DFT results

| crystal | space group | system | method | calculated electronic band gap [eV] |
|---|---|---|---|---|
| KAgSb2S4 (100) surface | C2, #5 | 6.8 Å film | r2SCANh | 2.44 |
| MoGeSi (010) surface | Cmmm, #65 | 16.2 Å film | PBEsol | 0.00 |